Simulation summary

Q: What does SevenNet-l3i5 (machine-learned potential) give for AlTiLu$_2$O$_6$ [Fm$\bar{3}$m]?
A: The volume is 11 Å³/atom.

Q: What does LDA give for ordered Ba$_{0.5}$Ca$_{0.5}$HfO$_3$ [Pm] (cell parameters taken from BaCaTi$_2$O$_6$)?
A: The calculated smallest direct gap is 3.601 eV.

Q: What does TPSS give for WO$_3$ [Cmcm] (remark: doubtful)?
A: The hole mass (harmonic mean over directions) is 1.621 m_e.

Task: estimate the r2SCAN result for Ba$_2$H$_6$CoO$_6$ [P2$_1$/c] (biaxially strained by +2.4% in the (010) plane).
Answer: largest spin moment on one atom 2.539 μB

Q: What does SevenNet-0 (machine-learned potential) give for ordered ScGa$_{0.5}$Al$_{0.5}$O$_3$ [R3] (cell parameters taken from Sc$_2$InAlO$_6$)?
A: The shear modulus (Hill average) is 54.58 GPa, the Young's modulus (Hill average) is 140.7 GPa, the elastic constant C11 is 247.0 GPa, the elastic constant C12 is 102.3 GPa, the elastic constant C13 is 38.94 GPa and the elastic constant C33 is 177.7 GPa.

Q: What does PBEsol give for CuAu-type InCuSe$_2$ (P = 0.5 GPa) (remark: doubtful)?
A: The lowest optical phonon at the zone centre (negative if imaginary) is 35.57 cm⁻¹.

Task: estimate the PBEsol result for ordered Hf$_{0.5}$Zr$_{0.5}$S$_2$ [P2$_1$/m].
Answer: lowest optical phonon at the zone centre (negative if imaginary) 55.21 cm⁻¹

Q: What does r2SCAN give for LaAs [F$\bar{4}$3m]?
A: The energy relative to the rocksalt structure is 514.6 meV/atom.

Task: estimate the r2SCAN result for Pb$_6$S$_5$Se [P$\bar{3}$m1] (biaxially strained by +4.5% in the (0001) plane).
Answer: mean electron mass 0.19 m_e

Task: estimate the LDA result for BeO [Fm$\bar{3}$m] (remark: doubtful: it includes the strain energy of another functional's geometry).
Answer: energy relative to the wurtzite structure 436.2 meV/atom

Task: estimate the PW91 result for monoclinic HfO2 [P21/c].
Answer: hole mass (harmonic mean over directions) 2.401 m_e

Task: estimate the vdW-DF-cx result for In$_3$La [Pm$\bar{3}$m].
Answer: energy of formation -0.5 eV/atom
In experiments on it, the formation enthalpy is -209 kJ/mol (AuCu3 type, 298 K, calorimetry).

Task: estimate the vdW-DF-cx result for ordered Sn$_{0.25}$Si$_{0.25}$Ge$_{0.5}$ [P$\bar{4}$m2].
Answer: volume 26 Å³/atom

Q: What does PET-MAD-S 1.6 (machine-learned potential) give for PbGe5 [I-4m2]?
A: The volume is 26 Å³/atom.

Q: What does PBEsol give for ordered Cd$_{0.5}$Hg$_{0.5}$S [P$\bar{4}$m2]?
A: The lattice constant a is 4.150 Å, the lattice constant c is 5.842 Å, the density is 6.223 g/cm³, the mean distance to the nearest neighbour is 2.532 Å, the shortest distance from Cd to its first shell of neighbours is 2.527 Å and the longest distance from Cd to its first shell of neighbours is 2.527 Å.

Q: What does PET-OMAD-S (machine-learned potential) give for delta-Ni$_2$Si ([001] axis strained uniaxially by +1%)?
A: The energy relative to the unstrained cell is 0.821 meV/atom and the uniaxial stress, positive in tension is 2.429 GPa.

Q: What does PET-MAD-S 1.6 (machine-learned potential) give for PdMgF$_4$ [Cmmm] (biaxially strained by +2% in the (010) plane)?
A: The energy relative to the unstrained cell is 6.102 meV/atom and the mean in-plane stress, positive in tension is 3.862 GPa.

Task: estimate the r2SCAN result for GaInS$_3$ [R3c] (biaxially strained by -3% in the (0001) plane).
Answer: energy relative to the unstrained cell 22.29 meV/atom and mean in-plane stress, positive in tension -6.111 GPa

Q: What does LDA give for CoRuSi$_4$ [P4/mmm] (P = 8 GPa)?
A: The calculated band gap is 0.0 eV.

Task: estimate the PBE+D3(BJ) result for HgSe [P3$_2$21].
Answer: calculated band gap 0.6 eV
When HgSe (F-43m) is measured, the band gap is 0.0 eV (zero-gap material).

Task: estimate the PET-MAD-S 1.6 (machine-learned potential) result for a sheet of ZrSnS2Se2 (+0.5% biaxial strain in its plane).
Answer: energy relative to the unstrained cell 0.525 meV/atom and mean in-plane stress, positive in tension 0.407 N/m

Q: What does vdW-DF-cx give for ordered Zr$_{0.5}$Ti$_{0.5}$N [C2/m]?
A: The density of states within about 0.4 eV of the Fermi level is 0.387 states/eV per atom.

Task: estimate the PBEsol result for In$_2$GeSiO$_7$ [Cm] (remark: without LO-TO splitting).
Answer: top optical phonon 1060 cm-1

Q: What does r2SCAN give for Li3PO4 [I4/mmm] (remark: doubtful: it includes the strain energy of another functional's geometry)?
A: The energy of formation is -2.1 eV/atom.
Experiment gives Li3PO4 (phase not stated) a formation enthalpy of -2095.8 kJ/mol, or -2.7152 eV/atom (298.15 K).